First-principles data

We ran r²SCAN+rVV10 on the reaction Si-N + CH3OH → Si-OCH3 + H-N of one molecule with one Si-N bond in amorphous SiOCN (hydrogen content 11 at.%, cell composition Si40O40N18C10H14) (at one 1.75 Å bond picked for a low product, with the attacked Si bonded to 2 O and 2 N, and the leaving N to 3 Si at angles of 125° and 126° to the bond, in the product) (remark: the glass is a bond-switching model) and found that its distance from the attacked Si to the leaving N is 3.33 Å, its distance from the attacked Si to the molecule's O is 1.61 Å, its distance from the molecule's O to the transferred H is 3.22 Å and its distance from the leaving N to the transferred H is 1.01 Å.